Relaxed structures from a DFT study of these cases:
- (cyclopentadienyl)trimethoxohafnium adsorbed on bare C54-TiSi2(001)
- the reaction HfCp(OMe)3 → Hf(C5H5)(OMe)2* + OMe* (HfCp(OMe)3 = (cyclopentadienyl)trimethoxohafnium) on bare C54-TiSi2(001)
- the reaction HfCp(OMe)3 → Hf(OMe)3* + C5H5* (HfCp(OMe)3 = (cyclopentadienyl)trimethoxohafnium) on bare C54-TiSi2(001)
- the reaction HfCp(OMe)3 → C8H13HfO3* + H* (by C-H scission; HfCp(OMe)3 = (cyclopentadienyl)trimethoxohafnium) on bare C54-TiSi2(001)

They can include metastable forms and reference structures, such as a clean host or a free molecule. Learned potentials proposed many of the starting structures, and made any amorphous part.

A slab (C8H14HfO3Si64Ti32), relaxed in r2SCAN+rVV10 with the first 48 atoms held:
122
Lattice="12.5473 0 0 -1.763 12.492 0 0 0 27.5" pbc="T T F"
Si 4.962 0.254 6
Ti 2.242 0.781 6
Si 12.07 1.307 6
Si 9.447 1.816 6
Ti 6.727 2.342 6
Si 4.008 2.869 6
Si 1.384 3.377 6
Ti 11.212 3.904 6
Si 8.493 4.43 6
Si 5.869 4.939 6
Ti 3.15 5.465 6
Si 0.43 5.992 6
Si 10.354 6.5 6
Ti 7.634 7.027 6
Si 4.915 7.553 6
Si 2.292 8.062 6
Ti -0.428 8.588 6
Si 9.4 9.115 6
Si 6.776 9.623 6
Ti 4.057 10.15 6
Si 1.338 10.676 6
Si -1.286 11.184 6
Ti 8.542 11.711 6
Si 5.822 12.238 6
Ti 0 0 8.127
Si 9.828 0.527 8.127
Si 7.204 1.035 8.127
Ti 4.485 1.562 8.127
Si 1.765 2.088 8.127
Si 11.689 2.596 8.127
Ti 8.97 3.123 8.127
Si 6.25 3.65 8.127
Si 3.627 4.158 8.127
Ti 0.907 4.684 8.127
Si 10.735 5.211 8.127
Si 8.112 5.719 8.127
Ti 5.392 6.246 8.127
Si 2.673 6.773 8.127
Si 0.049 7.281 8.127
Ti 9.877 7.808 8.127
Si 7.158 8.334 8.127
Si 4.534 8.842 8.127
Ti 1.814 9.369 8.127
Si -0.905 9.896 8.127
Si 9.019 10.404 8.127
Ti 6.299 10.93 8.127
Si 3.58 11.457 8.127
Si 0.956 11.965 8.127
Si 0.909 1.057 10.245
Ti 11.656 6.246 10.245
Si 0.911 8.295 10.247
Ti 8.102 9.367 10.242
Ti 6.278 0 10.277
Si 3.551 0.556 10.344
Ti 10.752 1.563 10.346
Si 8.046 2.079 10.251
Ti 2.692 3.128 10.255
Si -0.03 3.704 10.292
Si 9.874 4.198 10.251
Ti 7.19 4.684 10.335
Si 4.48 5.173 10.281
Si 1.853 5.686 10.266
Si 8.927 6.819 10.281
Si 6.305 7.308 10.257
Ti 3.605 7.809 10.314
Si 10.827 8.793 10.281
Si 5.355 9.929 10.269
Si 2.731 10.436 10.285
Ti 0.021 10.926 10.329
Si 9.884 11.421 10.251
Si 7.237 11.906 10.278
Si 5.416 2.57 10.355
Si -0.539 12.424 12.337
Si 11.266 0.016 12.392
Ti 8.661 0.772 12.35
Si 3.051 1.894 12.436
Ti 0.341 2.35 12.39
Si 10.276 3.12 12.391
Si 7.768 3.196 12.379
Si 2.111 4.418 12.358
Ti 9.366 5.531 12.379
Si 6.685 6.194 12.371
Si 4.126 6.378 12.366
Ti 1.431 6.988 12.392
Ti 5.782 8.619 12.395
Si 3.08 9.25 12.389
Si 0.511 9.389 12.351
Ti 10.394 10.091 12.373
Si 5.107 11.187 12.375
Si 5.918 1.22 12.484
Si -0.456 5.056 12.471
Si 11.267 7.435 12.46
Si 8.491 8.184 12.457
Si 7.676 10.56 12.465
Ti 4.914 3.872 12.562
Ti 2.242 11.737 12.556
O 4.9 3.666 14.522
O 2.016 12.032 14.489
H 1.019 1.887 14.708
Hf 4.561 1.543 14.899
H 7.643 0.452 15.029
H 4.535 5.628 15.063
H 0.983 10.347 15.085
H 0.133 11.894 15.342
C 1.106 11.394 15.375
H 1.401 3.459 15.47
C 4.72 4.657 15.527
C 1.502 2.374 15.59
C 6.882 0.774 15.724
O 2.826 1.994 15.707
H 7.235 2.96 15.898
H 5.621 4.728 16.144
C 6.681 2.086 16.207
H 3.868 4.391 16.158
H 4.053 11.365 16.151
C 4.17 12.42 16.343
H 1.489 11.44 16.398
H 0.923 2.061 16.467
C 5.614 2.049 17.135
C 5.155 0.715 17.22
H 5.207 2.887 17.679
H 4.335 0.375 17.834

A slab (C8H14HfO3Si64Ti32), relaxed in r2SCAN+rVV10 with the first 48 atoms held:
122
Lattice="12.5473 0 0 -1.763 12.492 0 0 0 27.5" pbc="T T F"
Si 4.962 0.254 6
Ti 2.242 0.781 6
Si 12.07 1.307 6
Si 9.447 1.816 6
Ti 6.727 2.342 6
Si 4.008 2.869 6
Si 1.384 3.377 6
Ti 11.212 3.904 6
Si 8.493 4.43 6
Si 5.869 4.939 6
Ti 3.15 5.465 6
Si 0.43 5.992 6
Si 10.354 6.5 6
Ti 7.634 7.027 6
Si 4.915 7.553 6
Si 2.292 8.062 6
Ti -0.428 8.588 6
Si 9.4 9.115 6
Si 6.776 9.623 6
Ti 4.057 10.15 6
Si 1.338 10.676 6
Si -1.286 11.184 6
Ti 8.542 11.711 6
Si 5.822 12.238 6
Ti 0 0 8.127
Si 9.828 0.527 8.127
Si 7.204 1.035 8.127
Ti 4.485 1.562 8.127
Si 1.765 2.088 8.127
Si 11.689 2.596 8.127
Ti 8.97 3.123 8.127
Si 6.25 3.65 8.127
Si 3.627 4.158 8.127
Ti 0.907 4.684 8.127
Si 10.735 5.211 8.127
Si 8.112 5.719 8.127
Ti 5.392 6.246 8.127
Si 2.673 6.773 8.127
Si 0.049 7.281 8.127
Ti 9.877 7.808 8.127
Si 7.158 8.334 8.127
Si 4.534 8.842 8.127
Ti 1.814 9.369 8.127
Si -0.905 9.896 8.127
Si 9.019 10.404 8.127
Ti 6.299 10.93 8.127
Si 3.58 11.457 8.127
Si 0.956 11.965 8.127
Ti 2.682 3.126 10.241
Si 9.874 4.196 10.246
Ti -0.871 6.246 10.243
Si 9.876 11.436 10.246
Ti 6.27 -0.001 10.28
Si 3.545 0.587 10.279
Si 0.9 1.07 10.253
Ti 10.764 1.566 10.328
Si 8.055 2.055 10.285
Si 5.429 2.561 10.271
Si -0.042 3.698 10.281
Ti 7.18 4.682 10.316
Si 4.48 5.184 10.257
Si 1.858 5.674 10.28
Si 8.932 6.805 10.265
Si 6.303 7.321 10.28
Ti 3.594 7.809 10.336
Si 0.909 8.294 10.25
Si 10.816 8.787 10.293
Ti 8.093 9.363 10.255
Si 2.738 10.414 10.252
Ti 0.032 10.929 10.345
Si 7.233 11.937 10.339
Si 5.367 9.922 10.355
Si 11.325 0.072 12.338
Si 5.669 1.299 12.382
Ti 0.391 2.401 12.374
Si 10.277 3.102 12.35
Si 7.707 3.238 12.39
Ti 5.003 3.874 12.395
Ti 9.355 5.503 12.392
Si 6.66 6.121 12.364
Si 4.103 6.299 12.371
Ti 1.421 6.963 12.378
Si 8.671 8.072 12.358
Si 3.015 9.299 12.38
Si 0.504 9.372 12.391
Ti 10.437 10.14 12.393
Si 7.725 10.606 12.424
Ti 2.122 11.721 12.351
Si -0.482 12.473 12.393
Si 3.103 1.936 12.463
Si 2.291 4.311 12.455
Si -0.481 5.058 12.459
Si 11.24 7.433 12.47
Si 4.866 11.272 12.49
Ti 8.547 0.753 12.552
Ti 5.867 8.62 12.564
O 8.772 0.479 14.484
O 5.911 8.833 14.53
H 9.636 9.802 14.641
H 10.257 1.85 14.923
Hf 6.244 10.96 14.893
H 6.03 6.853 15.109
H 3.063 11.702 15.065
C 9.517 1.226 15.434
H 9.865 11.415 15.395
C 6.269 7.847 15.492
C 9.38 10.438 15.525
H 7.341 7.907 15.704
O 8.01 10.552 15.667
C 3.883 11.548 15.75
H 6.506 1.095 15.944
H 8.846 1.876 16.004
H 10.033 0.548 16.12
H 3.782 9.366 16.149
C 6.514 0.056 16.241
C 4.247 10.32 16.346
H 5.714 8.014 16.418
H 9.827 9.938 16.392
C 5.647 11.941 17.147
C 5.338 10.563 17.213
H 6.446 12.43 17.683
H 5.861 9.832 17.81

A slab (C8H14HfO3Si64Ti32), relaxed in r2SCAN+rVV10 with the first 48 atoms held:
122
Lattice="12.5473 0 0 -1.763 12.492 0 0 0 27.5" pbc="T T F"
Si 4.962 0.254 6
Ti 2.242 0.781 6
Si 12.07 1.307 6
Si 9.447 1.816 6
Ti 6.727 2.342 6
Si 4.008 2.869 6
Si 1.384 3.377 6
Ti 11.212 3.904 6
Si 8.493 4.43 6
Si 5.869 4.939 6
Ti 3.15 5.465 6
Si 0.43 5.992 6
Si 10.354 6.5 6
Ti 7.634 7.027 6
Si 4.915 7.553 6
Si 2.292 8.062 6
Ti -0.428 8.588 6
Si 9.4 9.115 6
Si 6.776 9.623 6
Ti 4.057 10.15 6
Si 1.338 10.676 6
Si -1.286 11.184 6
Ti 8.542 11.711 6
Si 5.822 12.238 6
Ti 0 0 8.127
Si 9.828 0.527 8.127
Si 7.204 1.035 8.127
Ti 4.485 1.562 8.127
Si 1.765 2.088 8.127
Si 11.689 2.596 8.127
Ti 8.97 3.123 8.127
Si 6.25 3.65 8.127
Si 3.627 4.158 8.127
Ti 0.907 4.684 8.127
Si 10.735 5.211 8.127
Si 8.112 5.719 8.127
Ti 5.392 6.246 8.127
Si 2.673 6.773 8.127
Si 0.049 7.281 8.127
Ti 9.877 7.808 8.127
Si 7.158 8.334 8.127
Si 4.534 8.842 8.127
Ti 1.814 9.369 8.127
Si -0.905 9.896 8.127
Si 9.019 10.404 8.127
Ti 6.299 10.93 8.127
Si 3.58 11.457 8.127
Si 0.956 11.965 8.127
Si 0.908 1.041 10.244
Si 8.059 2.079 10.249
Ti 11.647 6.257 10.238
Si 0.899 8.307 10.244
Ti 8.095 9.369 10.239
Si 9.879 11.412 10.249
Ti 6.278 0 10.276
Si 3.562 0.526 10.311
Ti 10.762 1.565 10.341
Si 5.408 2.56 10.338
Si -0.038 3.72 10.271
Si 9.864 4.207 10.252
Ti 7.184 4.692 10.328
Si 4.488 5.17 10.285
Si 1.846 5.702 10.256
Si 8.92 6.828 10.277
Si 6.297 7.315 10.261
Ti 3.599 7.811 10.316
Si 10.82 8.801 10.277
Si 5.349 9.938 10.275
Si 2.725 10.438 10.283
Ti 0.017 10.918 10.302
Si 7.239 11.906 10.284
Ti 2.686 3.11 10.372
Ti 0.264 2.338 12.313
Si 0.519 9.433 12.335
Si -0.558 12.381 12.346
Si 11.273 0.007 12.39
Ti 8.684 0.783 12.353
Si 10.242 3.132 12.401
Si 7.761 3.202 12.363
Si 1.99 4.519 12.365
Ti 9.349 5.544 12.375
Si 6.663 6.202 12.378
Si 4.1 6.351 12.364
Ti 1.4 7.018 12.386
Si 11.253 7.45 12.443
Ti 5.772 8.632 12.397
Si 3.077 9.25 12.387
Ti 10.393 10.084 12.381
Si 5.11 11.227 12.391
Si 5.983 1.206 12.486
Ti 5.005 3.864 12.523
Si -0.524 5.069 12.477
Si 8.474 8.179 12.45
Si 7.685 10.551 12.47
Ti 2.216 11.744 12.522
Si 2.961 1.707 12.565
O 2.688 2.077 14.444
O 4.847 3.596 14.474
O 2.075 11.976 14.539
Hf 4.73 1.416 14.745
H 0.672 2.38 14.811
H 4.319 5.531 14.979
H 1.245 0.7 15.054
H 0.58 10.668 15.1
C 1.516 1.755 15.16
H 7.829 0.674 15.252
C 4.415 4.544 15.437
H 2.232 10.107 15.417
C 1.578 10.985 15.422
H 3.439 4.252 15.84
C 6.963 0.91 15.851
H 7.073 3.121 16.046
H 1.664 1.988 16.221
H 4.285 11.402 16.172
C 6.582 2.193 16.302
H 5.142 4.606 16.252
H 1.508 11.379 16.438
C 4.273 12.465 16.363
C 5.086 0.678 17.139
C 5.423 2.05 17.101
H 4.893 2.84 17.61
H 4.266 0.251 17.695

A slab (C8H14HfO3Si64Ti32), relaxed in r2SCAN+rVV10 with the first 48 atoms held:
122
Lattice="12.5473 0 0 -1.763 12.492 0 0 0 27.5" pbc="T T F"
Si 4.962 0.254 6
Ti 2.242 0.781 6
Si 12.07 1.307 6
Si 9.447 1.816 6
Ti 6.727 2.342 6
Si 4.008 2.869 6
Si 1.384 3.377 6
Ti 11.212 3.904 6
Si 8.493 4.43 6
Si 5.869 4.939 6
Ti 3.15 5.465 6
Si 0.43 5.992 6
Si 10.354 6.5 6
Ti 7.634 7.027 6
Si 4.915 7.553 6
Si 2.292 8.062 6
Ti -0.428 8.588 6
Si 9.4 9.115 6
Si 6.776 9.623 6
Ti 4.057 10.15 6
Si 1.338 10.676 6
Si -1.286 11.184 6
Ti 8.542 11.711 6
Si 5.822 12.238 6
Ti 0 0 8.127
Si 9.828 0.527 8.127
Si 7.204 1.035 8.127
Ti 4.485 1.562 8.127
Si 1.765 2.088 8.127
Si 11.689 2.596 8.127
Ti 8.97 3.123 8.127
Si 6.25 3.65 8.127
Si 3.627 4.158 8.127
Ti 0.907 4.684 8.127
Si 10.735 5.211 8.127
Si 8.112 5.719 8.127
Ti 5.392 6.246 8.127
Si 2.673 6.773 8.127
Si 0.049 7.281 8.127
Ti 9.877 7.808 8.127
Si 7.158 8.334 8.127
Si 4.534 8.842 8.127
Ti 1.814 9.369 8.127
Si -0.905 9.896 8.127
Si 9.019 10.404 8.127
Ti 6.299 10.93 8.127
Si 3.58 11.457 8.127
Si 0.956 11.965 8.127
Si 8.049 2.061 10.247
Ti -0.881 6.247 10.246
Ti 8.086 9.367 10.242
Si 9.883 11.414 10.245
Ti 4.523 12.489 10.238
Si 3.548 0.555 10.284
Si 0.909 1.075 10.28
Ti 10.754 1.555 10.344
Si 5.42 2.571 10.33
Ti 2.694 3.127 10.256
Si 9.896 4.177 10.258
Ti 7.191 4.684 10.349
Si 4.479 5.173 10.299
Si 1.853 5.681 10.293
Si 8.929 6.819 10.282
Si 6.3 7.309 10.26
Ti 3.602 7.817 10.309
Si 0.891 8.327 10.259
Si 10.821 8.797 10.279
Si 5.35 9.935 10.287
Si 2.736 10.431 10.268
Ti 0.018 10.926 10.299
Si 7.25 11.916 10.283
Si -0.024 3.677 10.351
Si -0.492 12.353 12.341
Si 11.24 0.001 12.358
Ti 8.586 0.741 12.373
Si 5.849 1.191 12.429
Si 3.167 1.836 12.376
Si 10.296 3.09 12.386
Si 7.746 3.172 12.363
Ti 9.351 5.502 12.376
Si 6.637 6.197 12.382
Si 4.084 6.374 12.389
Ti 1.425 7.025 12.374
Si 11.211 7.484 12.42
Si 8.532 8.156 12.439
Ti 5.773 8.625 12.402
Si 3.086 9.285 12.385
Si 0.558 9.489 12.38
Ti 10.401 10.101 12.389
Si 4.966 11.263 12.426
Ti 2.221 11.76 12.431
Si 2.262 4.367 12.466
Si -0.428 5.11 12.491
Si 7.637 10.558 12.455
Ti 0.483 2.351 12.599
Ti 4.933 3.843 12.6
O 0.729 2.288 14.554
O 4.8 3.635 14.561
H 2.466 12.414 14.679
Hf 2.696 3.177 14.939
H 11.822 0.895 15.032
H 1.827 6.346 14.977
H 6.79 3.807 15.098
H 0.773 12.051 15.191
C 3.456 0.087 15.472
C -0.032 1.584 15.524
C 5.852 3.394 15.482
H 5.972 2.317 15.634
O 3.241 1.44 15.661
C 2.002 5.552 15.69
H 0 4.617 15.881
H 11.939 2.289 16.13
H 4.17 5.766 16.111
H 0.636 1.011 16.175
C 1.032 4.661 16.197
C 3.235 5.268 16.316
H 5.626 3.866 16.442
H 2.102 12.111 16.374
C 1.666 3.821 17.139
C 3.03 4.196 17.213
H 1.204 3.023 17.7
H 3.774 3.728 17.839

A slab (C8H14HfO3Si64Ti32), relaxed in r2SCAN+rVV10 with the first 48 atoms held:
122
Lattice="12.5473 0 0 -1.763 12.492 0 0 0 27.5" pbc="T T F"
Si 4.962 0.254 6
Ti 2.242 0.781 6
Si 12.07 1.307 6
Si 9.447 1.816 6
Ti 6.727 2.342 6
Si 4.008 2.869 6
Si 1.384 3.377 6
Ti 11.212 3.904 6
Si 8.493 4.43 6
Si 5.869 4.939 6
Ti 3.15 5.465 6
Si 0.43 5.992 6
Si 10.354 6.5 6
Ti 7.634 7.027 6
Si 4.915 7.553 6
Si 2.292 8.062 6
Ti -0.428 8.588 6
Si 9.4 9.115 6
Si 6.776 9.623 6
Ti 4.057 10.15 6
Si 1.338 10.676 6
Si -1.286 11.184 6
Ti 8.542 11.711 6
Si 5.822 12.238 6
Ti 0 0 8.127
Si 9.828 0.527 8.127
Si 7.204 1.035 8.127
Ti 4.485 1.562 8.127
Si 1.765 2.088 8.127
Si 11.689 2.596 8.127
Ti 8.97 3.123 8.127
Si 6.25 3.65 8.127
Si 3.627 4.158 8.127
Ti 0.907 4.684 8.127
Si 10.735 5.211 8.127
Si 8.112 5.719 8.127
Ti 5.392 6.246 8.127
Si 2.673 6.773 8.127
Si 0.049 7.281 8.127
Ti 9.877 7.808 8.127
Si 7.158 8.334 8.127
Si 4.534 8.842 8.127
Ti 1.814 9.369 8.127
Si -0.905 9.896 8.127
Si 9.019 10.404 8.127
Ti 6.299 10.93 8.127
Si 3.58 11.457 8.127
Si 0.956 11.965 8.127
Ti 6.267 0 10.239
Si 0.915 1.062 10.243
Ti 2.714 3.112 10.238
Si 6.303 7.291 10.249
Si 0.907 8.327 10.243
Si 2.721 10.448 10.25
Si 3.541 0.568 10.278
Ti 10.762 1.558 10.318
Si 8.066 2.054 10.261
Si 5.441 2.541 10.278
Si -0.032 3.666 10.255
Si 9.872 4.201 10.284
Ti 7.176 4.677 10.329
Si 4.496 5.163 10.252
Si 1.854 5.649 10.27
Si 8.954 6.809 10.337
Ti 3.601 7.804 10.339
Si 10.8 8.844 10.31
Ti 8.083 9.37 10.276
Si 5.36 9.954 10.285
Ti 0.035 10.943 10.303
Si 9.873 11.423 10.284
Si 7.25 11.922 10.275
Ti -0.871 6.259 10.371
Ti 1.546 7.029 12.314
Si 0.61 9.477 12.344
Si -0.461 12.433 12.334
Si 11.292 0.122 12.387
Ti 8.591 0.737 12.396
Si 3.107 1.922 12.447
Ti 0.414 2.351 12.386
Si 10.263 3.023 12.363
Si 7.697 3.163 12.379
Ti 5.014 3.826 12.375
Si -0.178 4.849 12.364
Si 4.116 6.239 12.401
Si 6.597 6.168 12.362
Ti 5.68 8.587 12.354
Si 3.09 9.358 12.39
Si 7.488 10.634 12.392
Ti 2.208 11.776 12.381
Si 5.891 1.187 12.453
Si 2.337 4.3 12.477
Ti 9.355 5.508 12.522
Si 8.385 8.166 12.484
Ti 10.384 10.118 12.525
Si 4.914 11.311 12.469
Si 11.394 7.659 12.56
O -0.875 7.287 14.434
O 9.509 5.774 14.476
O 10.538 9.879 14.538
Hf 9.631 7.953 14.744
H 1.143 6.956 14.774
H 9.991 3.83 14.992
H 0.589 8.639 15.049
C 0.308 7.585 15.141
H -0.526 11.217 15.059
H 6.519 8.668 15.233
C 9.946 4.827 15.438
C -1.493 10.855 15.427
H 10.374 11.71 15.495
H 10.946 5.092 15.798
C 7.388 8.45 15.836
H 7.302 6.242 16.058
H 8.28 10.464 16.131
H 0.172 7.335 16.199
H 9.249 4.801 16.28
C 7.781 7.178 16.304
C 8.302 9.405 16.338
H -1.347 10.428 16.422
C 8.937 7.345 17.104
C 9.257 8.721 17.126
H 9.474 6.568 17.625
H 10.07 9.166 17.678

A slab (C8H14HfO3Si64Ti32), relaxed in r2SCAN+rVV10 with the first 48 atoms held:
122
Lattice="12.5473 0 0 -1.763 12.492 0 0 0 27.5" pbc="T T F"
Si 4.962 0.254 6
Ti 2.242 0.781 6
Si 12.07 1.307 6
Si 9.447 1.816 6
Ti 6.727 2.342 6
Si 4.008 2.869 6
Si 1.384 3.377 6
Ti 11.212 3.904 6
Si 8.493 4.43 6
Si 5.869 4.939 6
Ti 3.15 5.465 6
Si 0.43 5.992 6
Si 10.354 6.5 6
Ti 7.634 7.027 6
Si 4.915 7.553 6
Si 2.292 8.062 6
Ti -0.428 8.588 6
Si 9.4 9.115 6
Si 6.776 9.623 6
Ti 4.057 10.15 6
Si 1.338 10.676 6
Si -1.286 11.184 6
Ti 8.542 11.711 6
Si 5.822 12.238 6
Ti 0 0 8.127
Si 9.828 0.527 8.127
Si 7.204 1.035 8.127
Ti 4.485 1.562 8.127
Si 1.765 2.088 8.127
Si 11.689 2.596 8.127
Ti 8.97 3.123 8.127
Si 6.25 3.65 8.127
Si 3.627 4.158 8.127
Ti 0.907 4.684 8.127
Si 10.735 5.211 8.127
Si 8.112 5.719 8.127
Ti 5.392 6.246 8.127
Si 2.673 6.773 8.127
Si 0.049 7.281 8.127
Ti 9.877 7.808 8.127
Si 7.158 8.334 8.127
Si 4.534 8.842 8.127
Ti 1.814 9.369 8.127
Si -0.905 9.896 8.127
Si 9.019 10.404 8.127
Ti 6.299 10.93 8.127
Si 3.58 11.457 8.127
Si 0.956 11.965 8.127
Si 1.844 5.718 10.249
Ti 8.08 9.372 10.239
Si 2.745 10.42 10.246
Ti 4.515 12.469 10.235
Si 3.53 0.529 10.251
Si 0.92 1.071 10.288
Ti 10.748 1.564 10.31
Si 8.054 2.043 10.254
Si 5.427 2.527 10.28
Ti 2.721 3.116 10.301
Si -0.032 3.667 10.322
Si 9.887 4.168 10.349
Ti 7.171 4.671 10.338
Si 4.485 5.206 10.253
Ti -0.883 6.26 10.271
Si 8.943 6.809 10.327
Si 6.319 7.302 10.255
Ti 3.609 7.812 10.322
Si 0.887 8.337 10.266
Si 10.809 8.84 10.266
Si 5.354 9.927 10.284
Ti 0.027 10.938 10.316
Si 9.86 11.452 10.258
Si 7.247 11.917 10.282
Si 11.233 0.114 12.349
Ti 5.004 3.874 12.346
Si 2.218 4.556 12.338
Si 11.187 7.65 12.349
Ti 8.518 0.696 12.386
Si 3.347 1.732 12.363
Si 7.618 3.118 12.383
Si -0.358 4.997 12.404
Si 6.696 6.179 12.367
Si 4.162 6.334 12.392
Ti 1.429 7.029 12.389
Ti 5.791 8.616 12.392
Si 3.091 9.279 12.367
Si 0.541 9.486 12.392
Ti 10.376 10.161 12.402
Si 7.643 10.59 12.44
Si 4.908 11.242 12.43
Ti 2.204 11.705 12.385
Si -0.498 12.38 12.387
Si 5.858 1.156 12.465
Si 10.191 2.879 12.462
Si 8.514 8.227 12.455
Ti 0.421 2.378 12.557
Ti 9.446 5.531 12.567
O 0.383 2.669 14.494
O 9.643 5.435 14.521
H 0.562 6.84 14.581
Hf 11.13 3.864 14.845
H 8.995 1.338 15.021
H 2.361 2.293 14.968
H 8.791 7.245 15.053
H 1.753 5.751 15.373
C 1.405 2.489 15.462
C 0.755 6.196 15.48
C 9.337 6.415 15.506
O -0.23 5.241 15.624
C 9.558 1.976 15.688
H 11.458 0.86 15.957
H 8.162 3.673 16.009
H 10.263 6.789 15.951
H 1.162 1.635 16.103
H 1.494 3.389 16.077
C 10.838 1.705 16.218
C 9.098 3.19 16.244
H 8.716 5.968 16.287
H 0.768 6.885 16.333
C 11.169 2.749 17.11
C 10.094 3.668 17.127
H 12.088 2.847 17.667
H 10.058 4.58 17.702

A slab (C8H14HfO3Si64Ti32), relaxed in r2SCAN+rVV10 with the first 48 atoms held:
122
Lattice="12.5473 0 0 -1.763 12.492 0 0 0 27.5" pbc="T T F"
Si 4.962 0.254 6
Ti 2.242 0.781 6
Si 12.07 1.307 6
Si 9.447 1.816 6
Ti 6.727 2.342 6
Si 4.008 2.869 6
Si 1.384 3.377 6
Ti 11.212 3.904 6
Si 8.493 4.43 6
Si 5.869 4.939 6
Ti 3.15 5.465 6
Si 0.43 5.992 6
Si 10.354 6.5 6
Ti 7.634 7.027 6
Si 4.915 7.553 6
Si 2.292 8.062 6
Ti -0.428 8.588 6
Si 9.4 9.115 6
Si 6.776 9.623 6
Ti 4.057 10.15 6
Si 1.338 10.676 6
Si -1.286 11.184 6
Ti 8.542 11.711 6
Si 5.822 12.238 6
Ti 0 0 8.127
Si 9.828 0.527 8.127
Si 7.204 1.035 8.127
Ti 4.485 1.562 8.127
Si 1.765 2.088 8.127
Si 11.689 2.596 8.127
Ti 8.97 3.123 8.127
Si 6.25 3.65 8.127
Si 3.627 4.158 8.127
Ti 0.907 4.684 8.127
Si 10.735 5.211 8.127
Si 8.112 5.719 8.127
Ti 5.392 6.246 8.127
Si 2.673 6.773 8.127
Si 0.049 7.281 8.127
Ti 9.877 7.808 8.127
Si 7.158 8.334 8.127
Si 4.534 8.842 8.127
Ti 1.814 9.369 8.127
Si -0.905 9.896 8.127
Si 9.019 10.404 8.127
Ti 6.299 10.93 8.127
Si 3.58 11.457 8.127
Si 0.956 11.965 8.127
Si 0.926 1.072 10.237
Ti 2.694 3.132 10.235
Ti -0.876 6.242 10.239
Si 0.925 8.293 10.237
Si 9.872 11.451 10.249
Ti 6.282 0.004 10.293
Ti 10.775 1.558 10.336
Si 8.054 2.066 10.297
Si 5.407 2.587 10.255
Si -0.041 3.698 10.277
Si 9.891 4.178 10.259
Ti 7.179 4.687 10.326
Si 4.472 5.207 10.258
Si 1.855 5.686 10.273
Si 8.93 6.791 10.266
Si 6.306 7.315 10.295
Ti 3.586 7.805 10.268
Si 10.827 8.784 10.273
Ti 8.119 9.351 10.258
Si 5.368 9.875 10.307
Si 2.713 10.451 10.323
Ti 0.007 10.93 10.327
Si 7.217 11.958 10.313
Si 3.572 0.528 10.391
Si 1.372 0.005 12.335
Si 5.591 1.378 12.342
Si 0.552 9.407 12.324
Ti 10.442 10.123 12.344
Si 11.382 0.083 12.388
Ti 0.413 2.406 12.365
Si 10.239 3.048 12.371
Si 7.671 3.241 12.399
Ti 4.966 3.901 12.378
Si 2.257 4.392 12.402
Si -0.446 5.048 12.442
Ti 9.377 5.487 12.401
Si 6.666 6.139 12.394
Si 4.067 6.367 12.362
Ti 1.427 6.994 12.391
Si 8.678 8.034 12.366
Si 3.079 9.178 12.363
Si 7.76 10.63 12.373
Si 4.977 11.13 12.362
Ti 8.505 0.717 12.533
Si 3.072 2.032 12.496
Si 11.257 7.436 12.461
Ti 5.778 8.619 12.585
Ti 2.163 11.694 12.911
O 8.329 0.464 14.577
O 5.743 8.956 14.635
Hf 6.6 10.859 14.576
H 9.905 9.643 14.79
C 3.822 0.37 15.045
H 0.757 9.796 15.025
C 1.378 10.678 14.992
C 2.793 10.693 15.021
C 0.926 12.018 15
H 3.807 1.446 15.097
H 3.433 9.824 15.053
C 3.214 12.046 15.051
H -0.102 12.344 15.05
H 4.228 12.42 15.123
H 9.419 2.01 15.418
H 10.138 11.307 15.434
H 6.373 7.193 15.518
C 8.509 1.432 15.604
H 7.657 2.119 15.617
H 4.631 7.531 15.639
C 9.607 10.359 15.585
O 8.229 10.547 15.572
C 5.629 7.98 15.666
H 9.933 9.92 16.534
H 8.593 0.937 16.577
H 5.79 8.445 16.643
